{"formula": "amorphous gallium zinc oxide with an atomic Ga:Zn ratio of 1:2", "case": "Ga atom (bonded to 4 O; 3.77 Å from the defect) at an O vacancy (charge +2; the missing O was bonded to 1 Ga and 3 Zn; nearest metals Ga at 2.1 Å, Zn at 2.2 Å, Zn at 2.4 Å, Zn at 3.1 Å and Zn at 3.1 Å)", "xc": "DFT (r2SCAN)", "remark": "such values missed their lab check; a learned potential made the glass", "⁷¹Ga quadrupolar coupling constant C_Q [MHz]": 21.1, "η (EFG)": 0.44}
{"formula": "Si dangling bond (backed by two Si and one O) with added O near the interface of HfO2 on Si(001)", "case": "0.5 Å into the Si from interface 1, the upper (001) face of Si against HfO2", "xc": "HISS", "remark": "one site in one model; the site was built around H, so may be tight; a lower structure may be missing; the passivant also bonds to other atoms; not checked against measurements", "energy gain on capture of a free O atom (positive if bound) without change of the charge state -1 [eV]": 6.88, "E_bind (isolated O atom reference, EF = E_VBM(Si), > 0 if bound) [eV]": 5.10, "binding energy relative to an isolated O atom with the Fermi level at Si midgap (positive = bound) [eV]": 6.22, "binding energy Eb with respect to a free O atom (EF at the Si CBM, Eb > 0 if bound) [eV]": 6.88}
{"formula": "gaseous BBr2", "xc": "ωB97M-V//PBE0-D3(BJ)", "spin multiplicity 2S+1 of the electronic ground state": 2}
{"formula": "dissociation of an isolated ReOCl3 molecule into ReOCl2 and Cl⁻ upon capture of a free electron", "xc": "ωB97M-V//ωB97X-D3(BJ)", "remark": "not checked against measurements", "thermodynamic threshold energy at 0 K [eV]": -0.56}
{"formula": "diamond cubic Si", "sg": "Fd-3m", "case": "interstitial Cl, charge +1", "xc": "hybrid DFT (HSE06)", "remark": "from a small supercell, whose images affect the defect strongly; rough, as an atom is too loosely held to be harmonic", "harmonic chlorine–silicon stretch constant for the 2 closest silicon atoms [eV/Å²]": 9.1, "spring constant for stretching between chlorine and the 3rd to 4th closest silicon atoms [eV/Å²]": 2.5}
{"formula": "O vacancy near the interface of SiO2 on the polar faces of GaN", "case": "5.8 Å into the amorphous SiO2 from interface 1, the Ga face, (0001), of GaN against SiO2, at a site bonded to 2 Si", "xc": "hybrid DFT (HSE06)", "remark": "one site in one model", "net spin magnetic moment in charge state 0 [μB]": 0.00, "d_min(Si–Si) across the vacancy, q = 0 [angstrom]": 2.54}
{"formula": "anatase cell of 8 TiO2 units with 3 of its titanium atoms replaced by germanium", "case": "one quasi-random cell, stress-free, space group P2, the ideal anatase cell's axes a ≤ b, single domain at 0 K and fixed strain", "xc": "DFT (PBEsol)", "remark": "the same calculation in r2SCAN+rVV10 missed its lab check", "minimum principal static relative permittivity": 19.4, "intermediate principal value of the static permittivity tensor": 26.3, "largest principal zero-frequency dielectric constant": 31.8}
{"formula": "gas-phase dissociative ionization e⁻ + AsEt2 → AsEt⁺ + C2H5 + 2 e⁻", "xc": "PBE0-D3(BJ)//ωB97X-D3(BJ)", "remark": "not checked against measurements", "thermodynamic threshold energy at 0 K [eV]": 10.83}
{"formula": "amorphous indium zinc oxide with an atomic In:Zn ratio of 1:5", "case": "O atom (bonded to 4 Zn at 1.99 to 2.12 Å), defect-free, quenched sample 1", "xc": "DFT (r2SCAN)", "remark": "such values missed their lab check; a learned potential made the glass", "¹⁷O quadrupolar coupling constant C_Q [MHz]": -2.29, "η (EFG)": 0.35}
{"formula": "aqueous conversion of [Pb(C2H4NO2)(H2O)3]⁺ (roughly square pyramidal, singlet, ligand bound by 1 amine N and 1 carboxyl O) to [Pb(C2H4NO2)(H2O)2]⁺ (seesaw, singlet, ligand bound by 1 amine N and 1 carboxyl O)", "case": "balanced by liquid water; ligand, in any protonation state: glycinate", "xc": "r2SCAN-D4/SMD//B3LYP-D4 with no outer waters", "remark": "not checked against measurements", "ΔG⦵ at 25 °C [kJ/mol]": -4.9}
{"formula": "wurtzite GaN", "sg": "P63mc", "case": "interstitial F next to interstitial F, charge -1, spin 1/2, about Cs symmetry, nucleus: F with 1 Ga at 1.92 Å, part of the defect, 2.28 Å from the atom with the most spin, mean of 2 alike", "xc": "PBEsol on HSE06 geometries", "∫(ρ↑ − ρ↓) dV over the atom's Voronoi cell [electrons]": 0.044}
{"formula": "aqueous [Ti(C2O4)2(OH)2]²⁻", "case": "octahedral, singlet, ligand bound by 4 carboxyl O; ligand, in any protonation state: oxalate", "xc": "ωB97M-V/SMD//B3LYP-D4 with 12 explicit outer waters", "total IAO charge on the outer water molecules [e]": -0.32}